Computed values

Compound	Symmetry	Case	Method	Surface energy [J m-2]
lithium strontium iodide (Li2SrI4)	Cmmm, No. 65	(221) facet	r2SCAN+rVV10	0.23